Calculated properties

1. HfMn2S6 in P-3m1: r²SCAN+rVV10 volumetric mass density 4.524 g/cc, average nearest-neighbour interatomic distance 2.415 Å, lattice parameter a 3.472 Å, cell parameter along the c axis 16.90 Å, avg. NN distance at the Hf site (6 neighbors) 2.508 Å
2. Pd3WSe5 in R3: PBEsol volumetric mass density 9.060 g/cc, average nearest-neighbour interatomic distance 2.476 Å, lattice parameter a 6.575 Å, cell parameter along the c axis 13.19 Å, avg. NN distance at the W site (3 neighbors) 2.402 Å
3. LiVCoAl in F-43m, ε_biax = +2.4% in the (001) plane: HSE06 volumetric mass density 5.029 g/cc, average nearest-neighbour interatomic distance 2.490 Å, smallest first-neighbour distance of cobalt 2.490 Å, maximum distance from Co to its first-shell neighbors 2.490 Å, ε_zz (z normal to the (001) plane) -1.597 %
4. Ni3PdZn8 in Pm-3m: r2SCAN volumetric mass density 7.342 g/cc, average nearest-neighbour interatomic distance 2.437 Å, lattice parameter a 5.669 Å, avg. NN distance at the Zn site (10 neighbors) 2.683 Å
5. PtAg in P-6m2: r2SCAN volumetric mass density 15.65 g/cc, average nearest-neighbour interatomic distance 2.785 Å, lattice parameter a 2.785 Å, cell parameter along the c axis 4.785 Å, avg. NN distance at the Pt site (12 neighbors) 2.834 Å
6. Zn8S6TeSe in Pm: r2SCAN volumetric mass density 4.564 g/cc, average nearest-neighbour interatomic distance 2.360 Å, lattice parameter a 6.390 Å, cell length b 7.788 Å, cell parameter along the c axis 6.739 Å, conventional unit-cell parameter β 90.03 °
7. CdPbSnS3 in Pmn2_1: PBEsol volumetric mass density 6.397 g/cc, average nearest-neighbour interatomic distance 2.632 Å, lattice parameter a 3.933 Å, cell length b 5.966 Å, cell parameter along the c axis 11.83 Å, mean interatomic distance between lead and its 6 nearest neighbouring atoms 2.968 Å
8. Cs3Bi3Se5S in Cm: r2SCAN volumetric mass density 5.963 g/cc, average nearest-neighbour interatomic distance 3.082 Å, lattice parameter a 7.455 Å, cell length b 12.91 Å, cell parameter along the c axis 8.767 Å, conventional unit-cell parameter β 106.5 °
9. Cu2Ga2O5 in R3m: r2SCAN volumetric mass density 5.947 g/cc, average nearest-neighbour interatomic distance 1.936 Å, lattice parameter a 3.119 Å, cell parameter along the c axis 34.45 Å, avg. NN distance at the Cu site (4 neighbors) 1.963 Å
10. TaNbPt2Zn8 in C2/m: r2SCAN volumetric mass density 11.14 g/cc, average nearest-neighbour interatomic distance 2.623 Å, lattice parameter a 8.367 Å, cell length b 8.295 Å, cell parameter along the c axis 5.513 Å, conventional unit-cell parameter β 112.3 °
11. Sr3Zn3BiAs2H3 in R3: HSE06 volumetric mass density 5.657 g/cc, average nearest-neighbour interatomic distance 2.133 Å, lattice parameter a 7.492 Å, cell parameter along the c axis 14.87 Å, mean interatomic distance between bismuth and its 3 nearest neighbouring atoms 2.738 Å, mean interatomic distance between arsenic and its 3 nearest neighbouring atoms 2.500 Å
12. TaIrSi in F-43m, ε_biax = -2.25% in the (001) plane: r2SCAN volumetric mass density 13.08 g/cc, average nearest-neighbour interatomic distance 2.549 Å, smallest first-neighbour distance of tantalum 2.549 Å, maximum distance from Ta to its first-shell neighbors 2.549 Å, ε_zz (z normal to the (001) plane) 2.691 %
13. Ti2W in Cmcm: r2SCAN volumetric mass density 9.397 g/cc, average nearest-neighbour interatomic distance 2.609 Å, lattice parameter a 7.836 Å, cell length b 5.347 Å, cell parameter along the c axis 4.716 Å, avg. NN distance at the W site (12 neighbors) 2.879 Å
14. RbTaF3 in Pm-3m: r2SCAN (remark: doubtful: the cells may be in different spin or electronic states, so their differences needn't come from the stated change) volumetric mass density 6.714 g/cc, average nearest-neighbour interatomic distance 2.333 Å, lattice parameter a 4.309 Å, avg. NN distance at the Ta site (6 neighbors) 2.154 Å
15. Sr2AgMg in Amm2: r2SCAN volumetric mass density 3.591 g/cc, average nearest-neighbour interatomic distance 3.169 Å, lattice parameter a 4.750 Å, cell length b 4.802 Å, cell parameter along the c axis 12.46 Å, avg. NN distance at the Mg site (2 neighbors) 2.821 Å
16. Ti4ZnAlN2 in P-6m2: r2SCAN volumetric mass density 4.973 g/cc, average nearest-neighbour interatomic distance 2.254 Å, lattice parameter a 2.988 Å, cell parameter along the c axis 13.47 Å, avg. NN distance at the Ti site (3 neighbors) 2.073 Å
17. ordered Ba0.75Sr0.25C2 in C2: r2SCAN volumetric mass density 3.680 g/cc, average nearest-neighbour interatomic distance 1.803 Å, lattice parameter a 15.50 Å, cell length b 4.634 Å, cell parameter along the c axis 7.534 Å, conventional unit-cell parameter β 96.73 °
18. HgCd3SSe3 in Cm: HSE06 volumetric mass density 5.940 g/cc, average nearest-neighbour interatomic distance 2.607 Å, lattice parameter a 14.27 Å, cell length b 4.306 Å, cell parameter along the c axis 7.454 Å, conventional unit-cell parameter β 100.0 °
19. MgZnCdO3 in P1: r2SCAN volumetric mass density 5.277 g/cc, average nearest-neighbour interatomic distance 2.002 Å, lattice parameter a 5.727 Å, cell length b 5.768 Å, cell parameter along the c axis 5.799 Å, mean interatomic distance between zinc and its 4 nearest neighbouring atoms 1.983 Å
20. Ba2SrNa in P4mm: PBEsol volumetric mass density 3.053 g/cc, average nearest-neighbour interatomic distance 3.974 Å, lattice parameter a 4.445 Å, cell parameter along the c axis 10.61 Å, avg. NN distance at the Na site (14 neighbors) 4.250 Å
21. CsBaCO3F in P-6m2: r2SCAN volumetric mass density 4.181 g/cc, average nearest-neighbour interatomic distance 1.933 Å, lattice parameter a 5.578 Å, cell parameter along the c axis 5.147 Å, avg. NN distance at the Ba site (8 neighbors) 2.749 Å
22. Ti3Mo5 in C2: r2SCAN volumetric mass density 8.229 g/cc, average nearest-neighbour interatomic distance 2.673 Å, lattice parameter a 5.402 Å, cell length b 9.071 Å, cell parameter along the c axis 5.418 Å, conventional unit-cell parameter β 108.6 °
23. ordered W1.5Mo0.5Ru in Cmmm: r2SCAN volumetric mass density 15.50 g/cc, average nearest-neighbour interatomic distance 2.647 Å, lattice parameter a 4.407 Å, cell length b 13.47 Å, cell parameter along the c axis 3.066 Å, mean radius of the first coordination shell around the tungsten site 2.777 Å
24. BaMgGeSe4 in P4/nbm: r2SCAN volumetric mass density 4.187 g/cc, average nearest-neighbour interatomic distance 2.556 Å, lattice parameter a 8.138 Å, cell parameter along the c axis 6.589 Å, avg. NN distance at the Ge site (4 neighbors) 2.382 Å
25. Ti6W3NiPd2 in Immm: r2SCAN volumetric mass density 10.13 g/cc, average nearest-neighbour interatomic distance 2.675 Å, lattice parameter a 4.410 Å, cell length b 6.240 Å, cell parameter along the c axis 13.22 Å, mean interatomic distance between nickel and its 8 nearest neighbouring atoms 2.670 Å
26. K4CdAsP in R3m: PBEsol volumetric mass density 2.448 g/cc, average nearest-neighbour interatomic distance 2.928 Å, lattice parameter a 5.683 Å, cell parameter along the c axis 27.26 Å, average As nearest-neighbor distance 2.480 Å, average P nearest-neighbor distance 2.389 Å
27. BeSe (beryllium selenide) in P4_2/mnm: HSE06 volumetric mass density 4.088 g/cc, average nearest-neighbour interatomic distance 2.209 Å, lattice parameter a 6.255 Å, cell parameter along the c axis 3.654 Å, mean interatomic distance between selenium and its 4 nearest neighbouring atoms 2.231 Å [expt.: BeSe (sphalerite, F-43m): density 4.315 g/cm³]
28. La3AlO in P4/mmm: r2SCAN volumetric mass density 6.112 g/cc, average nearest-neighbour interatomic distance 2.669 Å, lattice parameter a 3.751 Å, cell parameter along the c axis 8.874 Å, avg. NN distance at the Al site (8 neighbors) 3.307 Å
29. BaCaCu2P2 in P-3m1: r2SCAN volumetric mass density 4.906 g/cc, average nearest-neighbour interatomic distance 2.637 Å, lattice parameter a 4.097 Å, cell parameter along the c axis 8.534 Å, avg. NN distance at the Cu site (3 neighbors) 2.365 Å
30. Fr2AgAsCl6 in Fm-3m, ε_biax = -2.4% in the (001) plane: r2SCAN volumetric mass density 4.934 g/cc, average nearest-neighbour interatomic distance 2.743 Å, smallest first-neighbour distance of silver 2.628 Å, maximum distance from Ag to its first-shell neighbors 2.863 Å, ε_zz (z normal to the (001) plane) 2.553 %
31. TaNbF8 in Cmmm: r²SCAN+D3(BJ) volumetric mass density 5.375 g/cc, average nearest-neighbour interatomic distance 1.915 Å, lattice parameter a 5.780 Å, cell parameter along the c axis 5.778 Å, mean interatomic distance between niobium and its 6 nearest neighbouring atoms 2.038 Å, mean interatomic distance between tantalum and its 6 nearest neighbouring atoms 1.939 Å
32. YIn2Cu3O6 in C2/m: r2SCAN volumetric mass density 5.882 g/cc, average nearest-neighbour interatomic distance 1.920 Å, lattice parameter a 5.859 Å, cell length b 10.15 Å, cell parameter along the c axis 6.072 Å, conventional unit-cell parameter β 108.8 °